First-principles data

When Se on O's site in monoclinic ZrO2 (space group P21/c) (on the O site with 3 Zr neighbours at a mean 2.09 Å, net spin 0 μB at charge +4 and 1 μB at charge +3, in a metastable form at charge +4) is calculated with HISS (remark: it has rearranged away from the named sites; one charge is never the lowest (negative U); the carrier moves to other atoms on the way, and a lower barrier may exist; such barriers missed their lab check, and real ones can be far lower), the classical barrier for electron capture at charge state +4 (configuration-coordinate diagram) is 1.59 eV and the Marcus electron-capture barrier, q = +4 is 0.23 eV.

When a 2-atom Re cluster on monolayer WS2 (lowest form found, unreacted with the surface) is calculated with r2SCAN+rVV10 (remark: this method missed its lab check; rests on an intact structure that is metastable against reacting with the surface), the per-atom energy with the bulk metal as zero is 5.14 eV and the binding energy per atom relative to free atoms (positive = bound) is 2.82 eV.

When a C atom (bonded to 2 H and C, and to N of the surface) of intact adsorbed C2H4 on clean GaN(10$\bar{1}$0) (adsorption density 1.01 nm⁻²) is calculated with r2SCAN ΔSCF on r2SCAN+rVV10 geometries (remark: its lab check passed, but had no case like this), the C 1s BE (vs. E$_{vac}$ of the adsorbate-free surface, one-point calibration to experiment) is 290.25 eV.

We ran r2SCAN+rVV10 on α-quartz SiO2(0001) with 9.7 F per nm², after adsorbing 4.2 HF per nm² (1.44 nm² cell) (remark: a rebuilt layer, which a real surface needn't reach) and found that its Q$_{Bader}$ (mean) of added F bound to 1 Si is -0.86 e and its average F–Si bond length of added F bonded to 1 Si is 1.570 Å.

When adsorbed SiH$_2$Cl$_2$ on clean GaP(110) (0.80 intact molecules per nm²) is calculated with ωB97M-V//r2SCAN+rVV10 (remark: the same calculation in r2SCAN+rVV10 missed its lab check; at best metastable, as a reacted form is lower in r2SCAN+rVV10), the energy of adsorption, negative when adsorption is favorable is -0.66 eV.

When a Zn atom (bonded to 4 O; 2.55 Å from the defect) at interstitial H (charge +1; as a hydroxyl; nearest metals Zn at 2.5 Å, Ga at 2.5 Å, Zn at 2.5 Å, In at 2.7 Å and In at 2.7 Å) in amorphous In-Ga-Zn oxide (In:Ga:Zn = 2:1:2) is calculated with r2SCAN (remark: not checked against measurements; a learned potential made the glass; includes a lasting rearrangement of the glass; without the cell's charged background, about 0.2 eV higher per unit of positive charge; with the core hole its sign may differ), the Zn 1s BE shift (initial state only) vs. mean Zn BE of the defect-free film is -0.30 eV and the initial-state zinc 1s core-electron binding energy minus that of the same atom without the defect is -0.09 eV.

When a Ga atom (with a share of the trapped electrons; neighbours O at 1.86, 1.90, 1.99 and 2.11 Å; nearest metal In at 2.65 Å; 3.57 Å from the defect) at interstitial H (charge -1; as a hydroxyl; nearest metals Zn at 2.6 Å, Zn at 2.6 Å, Zn at 2.6 Å, Ga at 2.7 Å and Zn at 2.7 Å) in amorphous In-Ga-Zn oxide (In:Ga:Zn = 1:3:6) is calculated with r2SCAN (remark: a learned potential made the glass; metals trap two of the electrons, and in HSE06 such forms are almost never as stable as charge +1; includes a lasting rearrangement of the glass), the excess s-electron population in the atomic sphere over that of the same atom in the absence of the defect is 0.07.

When the reaction COH* → OH* + C* on Al-terminated D023-ZrAl3(110) is calculated with r2SCAN+rVV10//rev-vdW-DF2 (remark: the same calculation in rev-vdW-DF2 missed its lab check; the top lies below the separated reactants or products), the activation energy from the adsorbed reactant is -0.10 eV.

We ran r2SCAN on HSE06 geometries on a nearest-neighbor F$_{\mathrm{O}}$–Zn$_{\mathrm{In}}$ pair in cubic In$_2$O$_3$ (charge +1, spin 1/2, on the In site with 6 O at a mean 2.19 Å, about C1 symmetry, nucleus: O with 1 Zn at 2.05 Å and 3 In at 2.24 to 2.39 Å, 2.57 Å from the atom with the most spin) (remark: in a test radical the isotropic part was over 25% off the all-electron value) and found that its a$_{iso}$(¹⁷O) is -59.0 MHz and its anisotropic ¹⁷O hyperfine coupling constant b (A∥ = a + 2b) is -55.6 MHz.

When perovskite CaTiO$_3$ with 1 La and 1 Na both substituting for Ca per 8 formula units (lowest-energy configuration found, zero stress, space group Pm, pseudocubic axes with a ≤ b ≤ c) is calculated with PBEsol (remark: not checked against measurements; the perovskite cell's tilts and polarity may come from its cation order; the cell is polar, so this may be a frozen ferroelectric's response; includes local shifts around the defects), the polarization P from ionic displacements and formal charges is 13.7 μC cm⁻².

When a surface Si atom (bonded to 4 Si; 1.1 Å below the adsorbate-free surface's top heavy atom; one of 2 alike) beside reacted AlMe2Cl (split into CH3AlCl (on Si) and CH3 (on Si)) on clean silicon (111) surface with its 2×2 adatom–rest-atom reconstruction (adsorption density 0.65 nm⁻²) is calculated with r2SCAN ΔSCF on r2SCAN+rVV10 geometries (remark: its lab check passed, but had no case like this; the real surface's full reconstruction is left out; other products may be lower), the Si 2p3/2 BE (vs. E$_{vac}$ of the adsorbate-free surface, one-point calibration to experiment) is 104.13 eV, the ΔE$_B$(Si 2p3/2) relative to the substrate line is 0.05 eV, the Si 2p3/2 CLS in the initial-state approximation, relative to the substrate peak is 0.05 eV and the Si 2p3/2 core-level shift from the substrate line (final-state part only) is 0.00 eV.

When Ti migration by the vacancy mechanism in Ag (space group Fm-3m) (on Ag's site, paired with a vacancy of Ag) is calculated with RPBE on r2SCAN geometries (remark: not checked against measurements), the migration barrier in all three dimensions is 0.78 eV, the highest saddle-point energy for solute jumps, relative to the most stable solute–vacancy pair is 0.78 eV and the binding energy of the solute–vacancy pair (positive values mean binding) is 0.01 eV.

We ran ωB97M-V/SMD//B3LYP-D4 with 12 explicit outer waters plus a DLPNO-CCSD(T) correction found without them on the reaction [Ge(OH)$_5$]⁻ + C$_6$H$_6$O$_3$ ⇌ [Ge(C$_6$H$_5$O$_3$)(OH)$_4$]⁻ + H$_2$O in aqueous solution (ligand, in any protonation state: maltolate) (remark: not checked against measurements, and ωB97M-V/SMD's mean absolute error on binding constants is 2.5 log units) and found that its decimal logarithm of the equilibrium constant K at 25 °C is 7.6.

When Cd migration by the vacancy mechanism in Mo3Al (space group Pm-3n) (on Mo's site, paired with a vacancy of Mo) is calculated with r2SCAN (remark: this method missed its lab check; an upper bound), the E$_a$ for diffusion at constant c$_v$ is 2.43 eV.

We ran PBEsol on rescaled r2SCAN geometries on a suspended (010)-oriented film, 0.69 nm in thickness, of PdSi (space group Pnma) (4-atomic-layer film with current flowing along [100] at 300 K) (remark: not checked against measurements) and found that its ballistic-limit G/W is 5.15 G₀/nm, its ballistic conductance normalised to cross-sectional area is 0.582 ×10¹⁵ S/m², its ballistic conductance per unit area relative to bulk is 0.963 and its relative conductivity σ/σ$_{bulk}$ (constant-τ approximation, same τ for both) is 0.715.

When CH4 adsorbed on Al-terminated Al3Ta(110) precovered with 8.6 CH3 per nm² (1.4 nm² cell) is calculated with r2SCAN+rVV10//rev-vdW-DF2 (remark: the same calculation in rev-vdW-DF2 missed its lab check on clean surfaces; the layer has a lower arrangement that the search missed), the E$_{ad}$ (negative = bound) is -0.14 eV and the E$_{ads}$ − E$_{ads}$(clean surface), positive if weaker is 0.00 eV.

We ran HISS on defect complex of an oxygen vacancy and an added hydrogen atom near the a-HfO$_2$/a-InGa$_3$Zn$_2$O$_8$ heterointerface (distance from interface 1 into the amorphous HfO$_2$: 2.0 Å) (remark: one site in one model; includes a wider rearrangement of the stack; a lower structure may be missing; the passivant doesn't stay bonded at the defect; its depth differs with its charge; not checked against measurements) and found that its energy required to remove the H atom to a free atom, with the Fermi level at the VBM of amorphous InGa$_3$Zn$_2$O$_8$ is 6.25 eV, its binding energy of H relative to a free H atom (positive if bound), Fermi level at midgap of amorphous InGa$_3$Zn$_2$O$_8$ is 4.35 eV and its energy gain on capture of a free H atom (positive if bound), Fermi level at the a-InGa$_3$Zn$_2$O$_8$ conduction band minimum is 2.44 eV.

We ran HSE06 on near-interfacial V_O in an amorphous La$_2$O$_3$/HfO$_2$ bilayer, both layers amorphous (z = 3.5 Å into a-La$_2$O$_3$ (z = 0 at interface 1), bonding neighbors: 4 La) (remark: one site in one model; a metastable level; the glass itself may hold the carrier; a lower electronic state wasn't relaxed; includes a wider rearrangement of the stack; not converged with the cell's size; this method missed its lab check; includes rebonding) and found that its charge transition level above the a-La$_2$O$_3$ VBM for -2 → -1, at the fixed geometry of the initial charge state is 4.00 eV, its E$_{relax}$ after vertical transition (-2 → -1) is 0.32 eV and its mass-weighted atomic displacement on charge capture or emission, ΔQ (-1/-2) is 14.9 amu^½ Å.

We ran r2SCAN on r2SCAN+rVV10 geometries on an N atom (bonded to 3 C, and to Hf of the surface) of intact adsorbed NMe3 on monoclinic HfO$_2$ ($\bar{1}$11) surface after fluorination (18.3 × 10¹⁴ F atoms/cm²) (adsorption density 0.76 nm⁻²) (remark: the surface is metastable, as it has a lower form; a bond of the surface opens) and found that its ground-state partial charge on N from Bader analysis is -1.18 e, its Bader charge on N in the core-hole state, including the charge of the hole is -1.15 e and its Bader electrons gained by the adsorbate upon core-hole creation (overestimates the charge transfer) is 0.17.

We ran r2SCAN+rVV10 on the etch step (*Ge)(*GeH)2GeF + HF(g) + NH3(g) → (*GeH)2GeF2 + *GeH + NH3(g) (HF breaking the Ge-Ge back bond, with NH3 as the proton's relay) on slab of Ge(110) whose top-layer atoms are each capped with one H (periodic slab with a lateral area of 1.36 nm²) (remark: its k-points omit Γ, so the gap may be too wide) and found that its highest occupied level of the slab relative to the vacuum level before reaction is -5.18 eV, its pre-reaction lowest unoccupied energy level of the slab with respect to vacuum is -3.05 eV, its highest occupied eigenvalue of the reacted slab, referenced to the vacuum level, with no gas-phase products present is -5.57 eV and its slab LUMO energy vs. vacuum after reaction, with any gas-phase product removed is -3.42 eV.

When the HCOOH* → HCO* + OH* step on acac-precovered Mo(321) (1.8 acac nm⁻²) (1.67 nm² cell, acac: acetylacetonate) is calculated with harmonic transition-state theory on optB88-vdW//rev-vdW-DF2 (remark: the same calculation in rev-vdW-DF2 missed its lab check on clean surfaces' barriers; the layer has a lower arrangement that the search missed; any barrier to entering the layer is left out), the log10 of the reactive sticking coefficient at 300 °C, neglecting site blocking by the layer is 0.0.

When model 3 of an O vacancy near the interface of SiO$_2$ on polar 4H-SiC faces (0.6 Å into the amorphous SiO2 from interface 2, the C face, (000-1), of 4H-SiC against SiO2, total charge +1, reaction: among the atoms of Si-H-C, a step that breaks C-H and Si-H and forms C-Si and O-H) is calculated with HISS (remark: one path at one site in one model; the reactants have a lower arrangement; the products have a lower arrangement; not checked against measurements), the ΔE$_{rxn}$ is -0.42 eV.

We ran HSE06 on a nearest-neighbor Al$_{\mathrm{Si}}$–B$_{\mathrm{Si}}$ pair in 4H-SiC (4H polytype, charge -1, spin 1/2, on the hexagonal site of Si and the quasi-cubic site of Si, about Cs symmetry, nucleus: Al with 4 C at 1.97 to 2.02 Å, part of the defect, 3.13 Å from the atom with the most spin) (remark: the isotropic part lacks core polarization) and found that its isotropic component of the aluminum-27 hyperfine interaction is 2.86 MHz and its ²⁷Al anisotropic hyperfine constant b (A∥ = a + 2b) is 1.74 MHz.

We ran binary-encounter-Bethe (BEB) theory on Hartree-Fock orbitals with an ωB97M-V threshold on gaseous NHMe (name: methylaminyl radical) (remark: not checked against measurements; its ionization threshold is unsure) and found that its total ionization cross section at an incident electron energy of 12 eV is 0.102 Å² and its total ionization cross section at an incident electron energy of 15 eV is 0.462 Å².